Simulation summary

Task: estimate the HSE06 hybrid DFT result for the (Cl$_\text{O}$–Ca$_\text{Ga}$) defect complex in monoclinic gallium oxide (charge +1, spin 1/2, on the O site with 3 Ga at a mean 1.91 Å and the Ga site with 6 O at a mean 2.00 Å, about C1 symmetry, nucleus: Ca with 5 O at 2.11 to 2.36 Å and 1 Cl at 2.55 Å, part of the defect, 2.36 Å from the atom with the most spin) (remark: the isotropic part lacks core polarization).
Answer: isotropic ⁴³Ca hyperfine coupling a 2.37 MHz and anisotropic ⁴³Ca hyperfine constant b (A∥ = a + 2b) -0.21 MHz